First-principles data

Ag1 Au1 Pt2 (P2/m), +1% biaxial strain parallel to (001) by rev-vdW-DF2 → electronic density of states near the Fermi level (within about 0.2 eV) 0.543 states/eV per atom, ⟨v_F⟩ 5.680 10⁵ m/s, E(ε) − E(0) 3.237 meV atom⁻¹, mean in-plane normal stress in the tension-positive convention 3.035 GPa
Cu1 Hf1 Zr4 (P4/mmm), with the lattice vectors of HfZr4Ag by hybrid DFT (HSE06) → electronic density of states near the Fermi level (within about 0.2 eV) 0.875 states/eV per atom
Mo1 Ru2 Zn1 (Fm-3m), at a pressure of 10 GPa by HISS → electronic density of states near the Fermi level (within about 0.2 eV) 0.076 states/eV per atom
C1 La1 Mo2 Si2 (P4/mmm) by DFT (LDA) → electronic density of states near the Fermi level (within about 0.2 eV) 0.485 states/eV per atom
ZnSiAs2 (R3m) by DFT (PBEsol) → electronic density of states near the Fermi level (within about 0.2 eV) 0.150 states/eV per atom, intraband plasma frequency ω_p (E ∥ c) 1.382 eV, direction-averaged resistivity scaling figure of merit (ρ_0λ) 60.82 10⁻¹⁶ Ω m², (ρλ)_ab 50.50 10⁻¹⁶ Ω m², ρλ product along [001] 102.9 10⁻¹⁶ Ω m², ⟨v_F⟩ 4.424 10⁵ m/s
BaRhAl4Si2 (P4/mmm) by DFT (PBEsol) → electronic density of states near the Fermi level (within about 0.2 eV) 0.244 states/eV per atom, shear modulus (VRH average) 56.37 GPa, VRH Young's modulus 140.6 GPa, elastic constant C11 161.9 GPa, elastic constant C12 58.71 GPa, elastic constant C13 58.34 GPa
C2 N2 Nb1 W3 (Pmm2) by DFT (PBEsol) → electronic density of states near the Fermi level (within about 0.2 eV) 0.254 states/eV per atom, shear modulus (VRH average) 252.3 GPa, VRH Young's modulus 621.1 GPa, isotropic Poisson ratio (VRH) 0.231, polycrystalline P-wave velocity 7.183 km s⁻¹, polycrystalline transverse sound velocity 4.249 km s⁻¹
Pt3 V2 Zn1 (P4/mmm), +1.5% uniaxial strain parallel to [001] by DFT (PBEsol) → electronic density of states near the Fermi level (within about 0.2 eV) 0.597 states/eV per atom, E(ε) − E(0) 2.538 meV atom⁻¹, applied uniaxial stress (σ > 0 for tension) 3.985 GPa